Simulation summary

1. Y$_2$Pt$_3$PdAl$_2$ (space group P3m1, No. 156), -1.5% uniaxial deformation along [0001]: LDA DOS within ~0.2 eV of E$_F$ 0.530 states/eV per atom
2. SrPb$_2$As$_2$ (space group P$\bar{3}$m1, No. 164): PBEsol formation energy per atom -0.38 eV atom⁻¹
3. C$_8$H$_6$N$_2$O$_2$Se$_4$ (space group P$\bar{1}$, No. 2): r2SCAN+D3(BJ)-ATM volume 13.2 Å³ per atom
4. NpSi$_3$ (space group P4/mmm, No. 123), (001) biaxial strain, ε = +2.4%: HSE06 calculated band-gap energy 0.00 eV